Computed values

a collision-limit estimate on CCSD(T)//PBE0-D3(BJ) predicts that the gas-phase reaction SnMe3(SiH3) → SnMe2(SiH3) + Me (remark: not checked against measurements) has a log₁₀ of the upper-bound high-pressure-limit rate coefficient in s⁻¹ at 200 °C of -12.8, a log₁₀ of the upper-bound high-pressure-limit rate coefficient in s⁻¹ at 300 °C of -7.3 and a log₁₀ of the upper-bound high-pressure-limit rate coefficient in s⁻¹ at 400 °C of -3.4.